{"compound": "monoclinic CsIS2O", "space_group": "Cm", "method": "HSE06", "ΔE_mix vs. R3m CsIO3 and R3m CsIS3 [meV/atom]": 53.16}